r²SCAN gives a Ga atom (neighbours O at 1.88, 1.88 and 1.88 Å; H at 1.67 Å; nearest metal In at 3.07 Å; 1.67 Å from the defect) at an O vacancy holding one H (charge +1; as H on metal; the missing O was bonded to 1 In, 2 Ga and 1 Zn; nearest metals Ga at 2.0 Å, Ga at 2.0 Å, Zn at 2.1 Å, In at 2.4 Å and Zn at 3.7 Å) in amorphous InGaZnO4 of low density (5.24 g/cm³) (remark: such values missed their lab check; a learned potential made the glass; the structure isn't a minimum in HSE06) a ⁷¹Ga quadrupole coupling constant (C_Q) of -11.2 MHz and an EFG asymmetry parameter η of 0.75.
r²SCAN gives a Ga atom (bonded to 5 O; 3.55 Å from the defect) at an O vacancy (charge 0; the missing O was bonded to 3 Ga; nearest metals Ga at 1.6 Å, Ga at 1.6 Å, Ga at 1.9 Å, Ga at 3.4 Å and Ga at 3.5 Å) in non-crystalline Ga₂O₃ (remark: such values missed their lab check; a learned potential made the glass) a ⁷¹Ga quadrupole coupling constant (C_Q) of 16.7 MHz and an EFG asymmetry parameter η of 0.19.